Simulation summary

vanadium-doped germanium (Fd-3m) with a substitutional dopant concentration of 3.4×10²⁰ cm⁻³ (0.781 at.%) (periodic neutral impurities, r2SCAN lattice of the undoped host) was studied in r2SCAN, where its average linear lattice strain if the cell were allowed to relax equals 0.047 % and its (Δa/a)/N_dopant equals 1.37 Å^3.
Within RPBE, an isolated Ru adatom on Au(111) under 3% biaxial compressive strain (remark: the same calculation in r2SCAN+rVV10 missed its lab check on metal adatoms) is found to have an Eb of the adatom relative to the free atom (negative = bound) of -2.565 eV.
The band of the C-H stretch of CH bonded to two C and Ru (7 modes per cell) at the reacting site after the step RuCp2 → C10H9Ru* + H* (RuCp2 dissociates at a C-H bond of a ring) on bare Ru(0001) (1.0 nm² cell) was studied in PBEsol (remark: such values missed their lab check in r2SCAN+rVV10; the product may have lower forms), where its intensity-weighted centroid of the harmonic frequencies equals 3152 cm-1.
An O atom (neighbours Ga at 1.91 Å (which has 3 O), Ga at 1.98 Å (5 O), Zn at 2.03 Å (4 O), In at 2.29 Å (6 O); 2.97 Å from the defect) at an O vacancy (charge 0; the missing O was bonded to 1 In, 1 Ga and 1 Zn; nearest metals Ga at 1.6 Å, In at 1.6 Å, Zn at 2.0 Å, In at 3.3 Å and Zn at 3.4 Å) in amorphous In-Ga-Zn oxide (In:Ga:Zn = 2:1:2) was studied in r²SCAN with a full core hole (remark: such values missed their lab check; a learned potential made the glass), where its O K-edge XANES onset shift (same atom, with defect minus without) equals -0.79 eV and its E_centroid(with defect) − E_centroid(without defect) for the same atom's O K-edge absorption equals 0.07 eV.
Within r2SCAN, an O vacancy with added H near the interface of orthorhombic Hf0.5Zr0.5O2(100) on amorphous SiO2 (1.8 Å into the orthorhombic Hf0.5Zr0.5O2 from interface 1) (remark: one site in one model; not checked against measurements) is found to have a hydrogen binding energy (positive when bound, relative to the free atom) for a charge-conserving reaction at q = +1 of 3.70 eV, a hydrogen binding energy (positive when bound, relative to the free atom) for a charge-conserving reaction at q = 0 of 2.85 eV, a hydrogen binding energy (positive when bound, relative to the free atom) for a charge-conserving reaction at q = -1 of 3.62 eV and a binding energy (positive if bound) relative to a free H atom (Fermi level at the CBM of orthorhombic Hf0.5Zr0.5O2) of 3.40 eV.
One impact of a neutral 25 eV Ar atom on pristine amorphous Al₂O₃ surface (normal incidence, aimed 0.1 Å from the highest atom (O), path passing 0.10 Å from O at the top and 1.49 Å from Al 0.5 Å below the top, slab at 0 K) was studied in RPBE on r²SCAN geometries (remark: not checked against measurements; one trajectory, not a mean; a learned potential made the glass), where its total-energy difference, final state (relaxed slab, departed species at rest) minus initial state (undisturbed slab, free projectile) equals 0.80 eV.
A Ga atom (bonded to 4 O; 3.15 Å from the defect) at an O vacancy holding one H (charge -1; as H on metal; the missing O was bonded to 3 Ga; nearest metals Ga at 1.7 Å, Ga at 1.9 Å, Ga at 2.1 Å, Ga at 3.1 Å and Ga at 3.3 Å) in amorphous Ga2O3 was studied in LAK on r²SCAN geometries (remark: such values missed their lab check; a learned potential made the glass; metals trap two of the electrons; includes a lasting rearrangement of the glass), where its ⁷¹Ga quadrupolar coupling constant C_Q equals 18.3 MHz.
The reaction O-W(NtBu)2(NMe2)* + H2S → O-W(NtBu)2(SH)* + HNMe2 (co-reactant's ligand exchange; following O-H* + W(NtBu)2(NMe2)2 → O-W(NtBu)2(NMe2)* + HNMe2; the grafted W is bonded to one O of the surface) on α-cristobalite SiO2(101) with 4.9 single silanols per nm² (1.63 nm² cell) was studied in r²SCAN+rVV10, where its ε_HOMO of the starting slab relative to the vacuum level equals -5.58 eV, its slab LUMO energy relative to vacuum before the reaction step equals -1.39 eV and its μz(TS) − μz(initial surface) per cell with z pointing out of the surface equals -0.28 e Å.
the gas-phase reaction of RuCl₄ with H₂O giving the oxidative-addition product RuH(OH)Cl₄ was studied in transition-state theory with Eckart tunneling on ωB97M-V//ωB97X-D3(BJ) (remark: this method missed its lab check on rates; a ground state's spin is unsure; spin-contaminated; needs a change of spin, so may be far slower; may be far slower at low pressure; a path in another spin may be far faster), where its log10 of the triplet-channel high-pressure limiting rate coefficient in cm³ molecule⁻¹ s⁻¹ at 100 °C equals -51.6, its log10 of the triplet-channel high-pressure limiting rate coefficient in cm³ molecule⁻¹ s⁻¹ at 200 °C equals -43.2, its log10 of the triplet-channel high-pressure limiting rate coefficient in cm³ molecule⁻¹ s⁻¹ at 300 °C equals -37.7 and its log10 of the triplet-channel high-pressure limiting rate coefficient in cm³ molecule⁻¹ s⁻¹ at 400 °C equals -33.8.
An O atom (bonded to 1 Ga and 3 Zn; 2.95 Å from the defect) at an O vacancy holding two H (charge +2; as one H on metal and a hydroxyl; the missing O was bonded to 2 Ga and 1 Zn; nearest metals Ga at 1.8 Å, Zn at 2.2 Å, Ga at 2.9 Å, Zn at 3.1 Å and Ga at 3.2 Å) in amorphous Ga-Zn oxide (Ga:Zn = 1:1) was studied in HSE06 on r²SCAN geometries (remark: such values missed their lab check; a learned potential made the glass), where its ¹⁷O QCC (C_Q) equals -2.03 MHz.
wurtzite-type AlN with zinc substituted on 8.33% and hafnium on 8.33% of the cation sites ((0001) film, in-plane biaxial strain +3%, a single quasi-random Al₄₀Zn₄Hf₄N₄₈ configuration, best (lowest) unconstrained path found for reversing P in 48 f.u.) was studied in r²SCAN+rVV10 (remark: not checked against measurements), where its ΔEsw (switching barrier) equals 69.7 meV per formula unit.
Within r²SCAN+rVV10, the etch step (*Ge)2(*GeH)Ge(OH) + HF(g) → (*Ge)(*GeH)GeF(OH) + *GeH (HF breaking the Ge-Ge back bond) on slab of Ge(100)-(2×1) with one OH and one H bonded to every dimer, OH lining one side of the row and H the other (Ge site (starting bonds O 1.80, Ge 2.44, Ge 2.45, Ge 2.52 Å) whose 2.44 Å bond is broken, cell area 1.28 nm²) is found to have an interatomic distance between the newly bonded Ge and F atoms in the product of 1.78 Å and an interatomic distance between the newly bonded Ge and H atoms in the product of 1.53 Å.
Os diffusing by the vacancy mechanism in trinickel silicide (Ni₃Si) in Pm3̄m (substitutional on the Ni site, paired with V_Ni) was studied in RPBE on r²SCAN geometries (remark: the same calculation in r2SCAN missed its lab check), where its Ea for diffusion at constant cv equals 1.09 eV.
Ti substituting for Al in wurtzite aluminum nitride in P6₃mc (q = 0, S = 1/2, approximate Cs symmetry) was studied in PBEsol on HSE06 geometries, where its net spin magnetization summed over all Al sites equals 0.10 electrons, its net spin magnetization summed over all N sites equals 0.11 electrons and its net spin magnetization summed over all Ti sites equals 0.79 electrons.
A metal with a share of the trapped electrons at an O vacancy holding one H (charge -1; with two electrons trapped on metals) in amorphous indium-zinc oxide (2:1 In:Zn) was studied in LAK on r²SCAN geometries (remark: such values missed their lab check; a learned potential made the glass; most sites may ionize in a larger cell; some sites aren't minima in HSE06; some sites include a lasting rearrangement of the glass; most sites are probably less stable than at charge +1), where its absolute ⁶⁷Zn C_Q (mean of 5 sites where that metal is Zn) equals 20.8 MHz, its min abs(C_Q) of ⁶⁷Zn over 5 sites where the atom is Zn equals 10.5 MHz, its 5-site maximum of the magnitude of C_Q = eQV_zz/h for Zn-67 where the atom in question is Zn equals 30.1 MHz and its ⁶⁷Zn NQCC (C_Q) magnitude scatter (1σ, N = 5 Zn sites) equals 8.7 MHz.
Interstitial Zr in m-zirconia (spin-polarized, total moment 0 μB at charge state 0 and 1 μB at charge state -1, not the lowest-energy structure but a metastable one at charge state 0) was studied in HSE06 (remark: such energies were too low in their lab check), where its vertical optical ionization energy, electron to the conduction band, initial charge state -1 equals 1.10 eV.